Simulation summary

r²SCAN with HSE06 band edges predicts that a NiBi2/ZnO(10-10) Schottky junction (remark: this method failed its lab check) has an electron barrier of 0.15 eV and a hole barrier of 2.35 eV.
r²SCAN+rVV10 with HSE06 band edges gives I4/mmm NbGa3(001) on Cm B4C(010) (remark: this method failed a lab check: a barrier's change between two metals on one substrate) an electron barrier of 2.15 eV and a hole barrier of 1.63 eV.
r²SCAN+rVV10 predicts that Pm-3m HfRu(111) deposited on P-3m1 TiS2(0001) (remark: this method failed a lab check: work of separation) has a work of separation of 2.68 J/m².
r²SCAN+rVV10 gives monolayer ZrS3 on Zn(10-10) a change of vacuum level on adding the sheet of 0.368 eV.
r2SCAN predicts that a Ta3Al gate electrode on a-ZrO2 (remark: a learned potential made the glass; this method failed a lab check: effective work function on HfO₂) has an effective work function of 3.853 eV.
r²SCAN+rVV10 with HSE06 band edges predicts that Fm-3m LaS(100) on top of Fd-3m MgAl2O4(100) (remark: this method failed a lab check: a barrier's change between two metals on one substrate) has an electron barrier of 2.13 eV and a hole barrier of 5.14 eV.
r²SCAN with HSE06 band edges gives a Ti3Cu4/Si(110) Schottky junction (remark: this method failed its lab check) an electron barrier of 0.38 eV and a hole barrier of 0.74 eV.
r²SCAN+rVV10 predicts that Fm-3m TiC(100) on I41/amd Mo2N(001) has a work of separation of 4.73 J/m², a shortest distance across of 2.08 Å and a contact potential of 0.84 eV.
r²SCAN+rVV10 predicts that Pnma Co2Si(001) deposited on R-3 MgPdF6(01-12) has a shortest distance across of 1.61 Å and an interface dipole of -2.98 eV.
r²SCAN+rVV10 with HSE06 band edges gives the P6_3/mmc Sc2O2S(0001)/Pnma MoO3(100) heterointerface a valence offset (film less substrate) of 2.62 eV and a conduction offset (film less substrate) of 2.66 eV.
a dielectric-dependent hybrid + spin-orbit coupling predicts that Ba0.5Ca0.5ZrO3/BiYO3 on Ba0.5Ca0.5ZrO3(001) (remark: this method failed a lab check: barrier for electrons) has an electron barrier from the first layer into the second of -0.455 eV.
HSE06 gives C_N at the Pd(001)/GaN(0001) interface (1.42×10¹⁴ per cm²) (remark: a lone dopant may differ; an idealized interface; the same calculation in r2SCAN failed its lab check on Si and Ge) an energy relative to the main interface site (in place of N, in the interior of GaN) of 1.37 eV, an energy relative to the main interface site (in place of N, in the fourth atomic layer of GaN) of 0.85 eV and an energy relative to the main interface site (in place of N, in the second atomic layer of GaN) of 0.00 eV.